Computed values

Formula  Symmetry  Functional  Formation energy [eV/atom]
CdLi$_2$Se$_4$Si$_2$Te$_2$  #43  r2SCANh  -0.74
Ir$_2$La$_4$O$_9$  #150  HSE06  -2.52
N$_{11}$Tb$_6$Zr$_6$  #12  r2SCAN  -1.87
FeGa$_7$Ni$_{24}$  #221  r2SCAN  -0.26